First-principles data

## VCa2O3 [Immm]
r2SCAN results
formation energy: -2.84 eV atom⁻¹

## Al2La3Li [P-3m1]
r2SCAN results
formation energy: -0.27 eV atom⁻¹

## Dy3CS2 [C2/m]
r2SCAN results
formation energy: -1.85 eV atom⁻¹

## Sc3BiTe2 [Immm]
r2SCAN results
formation energy: -1.13 eV atom⁻¹

## Al3AgY3 [C2/m]
r2SCAN results
formation energy: -0.46 eV atom⁻¹

## Sc2HfN2 [R-3m]
PBEsol results
formation energy: -1.65 eV atom⁻¹

## V2TaC [I4/mmm]
r2SCAN results
formation energy: -0.46 eV atom⁻¹

## Fe3Co7 [P4/mmm]
r2SCAN results
formation energy: -0.13 eV atom⁻¹

## HgAl2S4 [I-4]
r2SCAN results
formation energy: -0.99 eV atom⁻¹

## CuIrHo2 [P2_1/m]
r2SCAN results
formation energy: -0.71 eV atom⁻¹

## ordered PtIn0.5Ga0.5 [P2_1/m]
r2SCAN results
formation energy: -0.68 eV atom⁻¹

## TaHfB2 [Amm2]
r2SCAN results
formation energy: -0.83 eV atom⁻¹